Simulation summary

formula  system  method  remark  reacting Hf-O distance at the transition state [Å]  reacting Cl-Si distance at the transition state [Å]  reacting Hf-Cl distance at the transition state [Å]  reacting O-Si distance at the transition state [Å]
dried a-SiO₂ with strained, exposed Si sites and 1.4 free OH/nm²  reaction HfCl4 → HfCl3* + Cl* at a full inhibitor layer of (dimethylamino)trimethylsilane (bound by SiMe3(NMe2) → SiC3H9* + C2H6N*; 0.7 per nm²), in-plane cell area 1.45 nm²  r2SCAN+rVV10  one patch of a glass that a learned potential made; the slab has a lower form  2.09  2.21  2.64  2.25
a-Si₃N₄ with 4.3 NH₂/nm² and 4.3 NH/nm²  reaction [C6H5O]* + HfCl4 → Cl* + [C6H5O]HfCl3 at a full inhibitor layer of phenol (bound by phenol → C6H5O* + H*; 1.7 per nm²), in-plane cell area 1.16 nm²  r2SCAN+rVV10  one patch of a glass that a learned potential made; the slab has a lower form  2.18  2.29  2.66  2.16